At the DFT-LDA level, Po6Bi4As2Se3 (C2/m, no. 12) (remark: doubtful: it includes the strain energy of another functional's geometry) shows an energy of mixing ΔE_mix (reference states: Po2As2Se and Po2Bi2Se, both in space group R-3m) of 29.83 meV/atom.